DFT results

When luzonite Ga$_3$AlAs$_4$ is calculated with r²SCAN, the fixed-lattice dE_VBM/dT at 300 K is 0.15 meV/K, the zero-point renormalization of the valence band maximum at fixed lattice parameters is 25 meV and the VBM renormalization at 300 K without thermal expansion is 55 meV.